Task: estimate the HSE06 result for Ga4 Mg1 Mn1 Se8 (P-4).
Answer: theoretical lowest direct bandgap 2.84 eV

Task: estimate the r2SCAN+rVV10 result for I5 La4 S1 (C2/m).
Answer: La 5d partial density of states at the Fermi level per eV per La atom 0.53, La 4f partial density of states at the Fermi level per eV per La atom 0.11, S 3p partial density of states at the Fermi level per eV per S atom 0.017 and I 5p partial density of states at the Fermi level per eV per I atom 0.023

Q: What does r²SCAN give for PdPt3S4 (P42/m)?
A: The ratio of bulk to shear moduli (K/G) is 3.09, the longitudinal speed of sound is 4.73 km s⁻¹, the transverse elastic wave velocity vt is 2.25 km s⁻¹, the mean acoustic wave velocity is 2.53 km s⁻¹, the Debye temperature (ΘD) is 292 K and the glass limit of κ_lat is 0.77 W/(m·K).

Q: What does r2SCAN+rVV10 give for HfGeS4 (Cmc21)?
A: The magnitude of the Ge quadrupole coupling constant is 71.4 MHz and the maximum germanium nuclear quadrupole resonance (NQR) frequency is 11.9 MHz.

Q: What does r²SCAN give for Gd2CoGe2 (C2/m)?
A: The C11 is 138 GPa, the C12 is 60.6 GPa, the C13 is 38.7 GPa, the C22 is 172 GPa, the C23 is 42.0 GPa and the C33 is 170 GPa.

Task: estimate the r²SCAN result for Ag3 O12 V4 (P1).
Answer: Bader volume averaged over Ag sites 17.7 Å³, Bader volume averaged over V sites 6.6 Å³ and Bader volume averaged over O sites 13.3 Å³

Q: What does r²SCAN give for F6 Ga1 Rb1 Sn1 (P3)?
A: The Sn 5s PDOS per atom integrated over occupied states is 1.7, the occupied Sn 5s band centre relative to the VBM is -2.90 eV, the Sn 5p PDOS per atom integrated over occupied states is 0.8, the occupied Sn 5p band centre relative to the VBM is -3.35 eV, the F 2p PDOS per atom integrated over occupied states is 5.6 and the occupied F 2p band centre relative to the VBM is -3.28 eV.

Q: What does r2SCAN+U give for Nb1 O24 P6 V3 (P1)?
A: The C45 is -0.4 GPa, the C46 is 7.5 GPa and the C56 is -4.0 GPa.